Computed values

With r2SCAN+D3(BJ)-ATM+SOC, we obtain for Xe (Fm-3m) a volume of 61.6 Å^3/atom.
Calculations on In₈As₃Sb₅ (C222) with r2SCAN yield a volume of 25.8 Å^3/atom.